triclinic Cd3AuP6 (#2) by PBE+D3 (remark: doubtful: it includes the strain energy of another functional's geometry) => mixing enthalpy with respect to C2/m Au2P3 and C2/m Cd2P3 -43.92 meV atom⁻¹
monoclinic CdAuP3 (#12) by PBE+D3 (remark: doubtful: it includes the strain energy of another functional's geometry) => mixing enthalpy with respect to C2/m Au2P3 and C2/m Cd2P3 -57.90 meV atom⁻¹